Computed values

| Crystal | Method | Remark | Result |
|---|---|---|---|
| YAs on CdZnTe2 (001) | r²SCAN | - | interface energy E_int 0.23 J/m² |
| interface of β-(InxGa1−x)2O3 (x = 0.125) with β-Ga2O3, (001) orientation, at the in-plane lattice constant of β-In0.25Ga1.75O3 | a dielectric-dependent hybrid + SOC | - | conduction-band edge of β-Ga2O3 above that of β-In0.25Ga1.75O3 0.106 eV; calculated energy gap of β-In0.25Ga1.75O3 4.739 eV; calculated energy gap of β-Ga2O3 4.800 eV |
| Al0.3125Ga0.6875N/GaN on Mg0.0625Zn0.9375O(0001) | HSE06 + SOC | this method failed a lab check: barrier for holes | valence-band edge of Al0.3125Ga0.6875N above that of GaN -0.182 eV |
| monoclinic TaSe3 (001)/tetragonal CdZnTe2 (112) [zincblende (110)] | r2SCAN+rVV10 | - | minimum atom–atom distance between film and substrate 2.55 Å; interface dipole barrier 0.87 eV |
| P63mc ZnO(0001)A on Cccm SrGa2Te4(010) | r2SCAN+rVV10 with HSE06 band edges | - | valence-band edge of ZnO above that of SrGa2Te4 -1.33 eV; conduction-band edge of ZnO above that of SrGa2Te4 0.35 eV |
| Mo (110)/Ti-terminated CaTiO3 (010) interface | r2SCAN+rVV10 | this method failed a lab check: a work of adhesion's change between two substrates | ideal work of separation 2.08 J/m²; W_adh (upper limit 2 × metal surface energy) 2.08 J/m²; θc 113 degrees |
| Pd (111)/anatase-structured TiO2 (001) interface | r2SCAN+rVV10 | this method failed a lab check: a work of adhesion's change between two substrates | ideal work of separation 1.35 J/m²; W_adh (upper limit 2 × metal surface energy) 1.35 J/m²; θc 107 degrees |
| Ba0.5Pb0.5Sn0.5Ti0.5O3/KNbO3 on Ba0.5Pb0.5Sn0.5Ti0.5O3(001) | a dielectric-dependent hybrid + SOC | - | valence-band edge of Ba0.5Pb0.5Sn0.5Ti0.5O3 above that of KNbO3 0.151 eV; calculated energy gap of Ba0.5Pb0.5Sn0.5Ti0.5O3 4.089 eV; calculated energy gap of KNbO3 2.825 eV |